When adsorbed atomic S on the (0001) surface of Ru [P63/mmc] (unreconstructed, with the B step (close-packed, with a triangular microfacet), on the vicinal (01-19) surface with terraces 10.5 Å wide on average, between A and B steps in turn, one S per 8.1 Å of step, with S at the step, in an fcc hollow, bonded to 1 Ru of the terrace and 2 Ru of the step's edge) is calculated with r2SCAN+rVV10 on rescaled PBEsol geometries (remark: not checked against measurements), the energy relative to the most stable terrace site is -0.07 eV. When atomic hydrogen adsorbed on the (110) surface of ruthenium aluminide [Pm-3m] (unreconstructed vicinal (5 4 -1) surface, steps along [1-11], 10.9 Å terraces, one H per 10.3 Å of step, H at the step bonded to 1 step-foot Ru and 1 terrace Ru) is calculated with RPBE on rescaled PBEsol geometries (remark: not checked against measurements), the energy relative to the most stable terrace site (lower of 2 distinct values) is 0.04 eV and the energy relative to the best terrace site, higher of 2 distinct values is 0.05 eV.